silver aluminum telluride (101) [I-42d]/manganese telluride (11-20) [P63/mmc] interface
functional: r2SCAN+rVV10 with HSE06 band edges
ΔEv (film relative to the substrate): -0.644 eV
ΔEc (film relative to the substrate): 0.253 eV